Formula	Symmetry	System	Theory	Maximum spin magnetic moment on a single atom [μ_B]
indium vanadium oxide In2VO5	Cmcm, #63	(001) slab, thickness t = 15.4 Å	HISS	0.860
VO2	Cmcm	(010) surface, 10.4 Å film	r²SCAN	1.341